Computed values

| crystal | symmetry | case | theory | remark | result | measured |
|---|---|---|---|---|---|---|
| tetragonal YNbO4 | - | under 5 GPa | r2SCAN meta-GGA | - | density 5.690 g/cm³; mean distance to the nearest neighbour 1.944 Å; shortest distance from Nb to another atom 1.871 Å | YNbO4 (fergusonite, tetragonal, I41/a) at ambient pressure: density 5.7 g/cm³ (natural mineral) |
| MnP-type RuAs | - | -2% [001] uniaxial strain | PET-OMat-S (machine-learned potential) | - | volume 16 Å³/atom | - |
| ScRh6C2S2 | Pm | (100)-plane biaxial strain: +3% | DFT (PBEsol) | - | longest distance from Sc to its first shell of neighbours 2.575 Å; strain normal to the (100) plane -5.081 % | - |
| TaW3Te8 | Imm2 | - | rev-vdW-DF2 | - | mean distance to the nearest neighbour 2.744 Å; lattice constant a 3.574 Å; lattice constant b 27.95 Å; lattice constant c 6.184 Å; mean distance from the Te site to its 3 nearest neighbours 2.754 Å | - |
| SnReS3Se | P3m1 | (0001)-plane biaxial strain: +0.75% | PBE+D3(BJ) | - | lattice constant a 3.471 Å; lattice constant c 23.56 Å; density 6.485 g/cm³; mean distance to the nearest neighbour 2.526 Å; shortest distance from S to its first shell of neighbours 2.423 Å; longest distance from S to its first shell of neighbours 2.595 Å | - |
| ordered SrTi0.5Zr0.5O3 | P4/mmm | - | DFT (PBEsol) | - | volume 13 Å³/atom | - |
| MgZn2O3 | P3m1 | P3m1 chemical order, 17% hetero-pairs | DFT (PBE) | - | volume 12 Å³/atom | - |
| Pb3Ge2Si | P3m1 | - | DFT-LDA | - | lowest optical phonon at the zone centre (negative if imaginary) 31.33 cm⁻¹ | - |
| BeSe | Fm-3m | - | PET-OMat-S (machine-learned potential) | - | elastic Debye temperature 421.5 K | - |
| HfZrNbN3 | Imm2 | - | PET-MAD-S 1.6 (machine-learned potential) | - | lowest optical phonon at the zone centre (negative if imaginary) 40.49 cm⁻¹ | - |
| CoPtCu | P3m1 | - | PET-OMat-S (machine-learned potential) | - | energy of formation 0.0 eV/atom | - |
| ordered Mg0.5Zn0.5I2 | P2/m | - | PBEsol+D3 | - | hole mass (harmonic mean over directions) 0.676 m_e | - |
| Nb2WMoS8 | Cm | -4.5% uniaxial strain along [001] | PBE+D3(BJ) | - | lattice constant a 24.47 Å; lattice constant b 3.272 Å; lattice constant c 5.350 Å; density 5.733 g/cm³; mean distance to the nearest neighbour 2.401 Å; shortest distance from S to its first shell of neighbours 2.380 Å | - |
| TiWSe2 | P-3m1 | - | PET-OMat-S (machine-learned potential) | - | elastic constant C44 133.1 GPa; Poisson's ratio (Hill average) 0.264; longitudinal speed of sound in a polycrystal 5.149 km/s; transverse speed of sound in a polycrystal 2.917 km/s; elastic Debye temperature 376.3 K | - |
| zinc-blende InSb | F-43m | -1% biaxial strain in the (111) plane | mBJ | doubtful: the gap is so narrow that the bands may be crossed or inverted | computed smallest direct gap 0.135 eV | unstrained InSb (ZnS type, F-43m): band gap 0.17 eV (298 K) |
| PbZn5S3Se3 | P3m1 | - | DFT (PBE) | - | density 5.002 g/cm³; mean distance to the nearest neighbour 2.446 Å; lattice constant a 4.005 Å; lattice constant c 20.73 Å; mean distance from the Pb site to its 4 nearest neighbours 2.838 Å | - |